First-principles data

Calculations on subsurface O_i at the Si/Ti-terminated C54-TiSi₂(131) surface (axes a < b < c, 1.4 O atoms/nm², most stable site up to 2.15 Å deep) with rev-vdW-DF2 (remark: run without spin, though it may be magnetic) yield a vibrational frequency of O in the fixed host (lowest of three modes) of 248 cm⁻¹, a vibrational frequency of O in the fixed host (middle of three modes) of 321 cm⁻¹ and a vibrational frequency of O in the fixed host (highest of three modes) of 626 cm⁻¹.
Calculations on atomic O on the TiN(100) surface (the most weakly bound atom of an adsorbed layer of 5.6 O atoms/nm² (4 per cell), with the others left on the surface, most stable site) with rev-vdW-DF2 (remark: metastable, as a structure with a displaced host atom lies lower) yield a vibrational frequency of O in the fixed host (lowest of three modes) of 137 cm⁻¹, a vibrational frequency of O in the fixed host (middle of three modes) of 158 cm⁻¹ and a vibrational frequency of O in the fixed host (highest of three modes) of 869 cm⁻¹.
Calculations on an extra O atom in amorphous Ru80P20 (in one cell, at the most stable site, with nearby atoms Ru 1.97, Ru 2.01, Ru 2.01, Ru 2.04 Å away) with r2SCAN (remark: a learned potential made the glass) yield a vibrational frequency of O in the fixed host (lowest of three modes) of 471 cm⁻¹, a vibrational frequency of O in the fixed host (middle of three modes) of 520 cm⁻¹ and a vibrational frequency of O in the fixed host (highest of three modes) of 588 cm⁻¹.
Calculations on atomic O on the N-terminated ε-TaN(10-11) surface (1.2 O atoms/nm², most stable site) with rev-vdW-DF2 yield a vibrational frequency of O in the fixed host (lowest of three modes) of 232 cm⁻¹, a vibrational frequency of O in the fixed host (middle of three modes) of 443 cm⁻¹ and a vibrational frequency of O in the fixed host (highest of three modes) of 615 cm⁻¹.
Calculations on atomic O on the stepped Ir(211) surface (the most weakly bound atom of an adsorbed layer of 15.1 O atoms/nm² (11 per cell), with the others left on the surface, most stable site) with rev-vdW-DF2 yield a vibrational frequency of O in the fixed host (lowest of three modes) of 269 cm⁻¹, a vibrational frequency of O in the fixed host (middle of three modes) of 463 cm⁻¹ and a vibrational frequency of O in the fixed host (highest of three modes) of 540 cm⁻¹.
With rev-vdW-DF2, we obtain for W(100) with subsurface interstitial O (1.2 O atoms/nm², most stable site up to 2.15 Å deep) a vibrational frequency of O in the fixed host (lowest of three modes) of 198 cm⁻¹, a vibrational frequency of O in the fixed host (middle of three modes) of 204 cm⁻¹ and a vibrational frequency of O in the fixed host (highest of three modes) of 652 cm⁻¹.
Calculations on an added oxygen atom in amorphous Ta₃₆Si₁₄N₅₀ (in one cell, at the most stable site, with nearby atoms Ta 2.09, Ta 2.23, Ta 2.26, Ta 2.42 Å away) with r2SCAN (remark: a most stable site has a host atom moved to another place, and a lower one may have been missed; a learned potential made the glass) yield a vibrational frequency of O in the fixed host (lowest of three modes) of 342 cm⁻¹, a vibrational frequency of O in the fixed host (middle of three modes) of 348 cm⁻¹ and a vibrational frequency of O in the fixed host (highest of three modes) of 500 cm⁻¹.
Calculations on an added oxygen atom in amorphous W₂C (in one cell, at the most stable site, with nearby atoms W 2.02, W 2.05, W 2.09, W 2.16 Å away) with r2SCAN (remark: a most stable site has a host atom moved to another place, and a lower one may have been missed; a learned potential made the glass) yield a vibrational frequency of O in the fixed host (lowest of three modes) of 373 cm⁻¹, a vibrational frequency of O in the fixed host (middle of three modes) of 516 cm⁻¹ and a vibrational frequency of O in the fixed host (highest of three modes) of 636 cm⁻¹.
Calculations on an added oxygen atom in amorphous Mo₃₆Si₁₈N₄₆ (in one cell, at the highest saddle of the easiest endless path, with nearby atoms Mo 1.91, Mo 1.98, Mo 2.03, Mo 2.04 Å away) with r2SCAN (remark: a learned potential made the glass; no mode is imaginary here, as the unstable one also moves the host) yield a vibrational frequency of O in the fixed host (lowest of three modes) of 360 cm⁻¹, a vibrational frequency of O in the fixed host (middle of three modes) of 644 cm⁻¹ and a vibrational frequency of O in the fixed host (highest of three modes) of 794 cm⁻¹.
Calculations on the transition state for diffusion of O into the Sc-terminated ScSi(010) surface (axes c < a < b, the most weakly bound atom of an adsorbed layer of 5.2 O atoms/nm² (3 per cell), with the others left on the surface, between its most stable site on the surface and that up to 2.15 Å deep) with rev-vdW-DF2 yield a vibrational frequency of O in the fixed host (lower of two modes across the path) of 291 cm⁻¹ and a vibrational frequency of O in the fixed host (higher of two modes across the path) of 535 cm⁻¹.
With rev-vdW-DF2, we obtain for O_ad on the (111) face of Pt (the most weakly bound atom of an adsorbed layer of 4.2 O atoms/nm² (2 per cell), with the others left on the surface, most stable site) a vibrational frequency of O in the fixed host (lowest of three modes) of 376 cm⁻¹, a vibrational frequency of O in the fixed host (middle of three modes) of 390 cm⁻¹ and a vibrational frequency of O in the fixed host (highest of three modes) of 438 cm⁻¹.
Calculations on atomic O on the Si-terminated IrSi(011) surface (axes b < a < c, the most weakly bound atom of an adsorbed layer of 10.2 O atoms/nm² (8 per cell), with the others left on the surface, most stable site) with rev-vdW-DF2 (remark: the layer reconstructs the surface, and other reconstructions may be lower) yield a vibrational frequency of O in the fixed host (lowest of three modes) of 261 cm⁻¹, a vibrational frequency of O in the fixed host (middle of three modes) of 591 cm⁻¹ and a vibrational frequency of O in the fixed host (highest of three modes) of 661 cm⁻¹.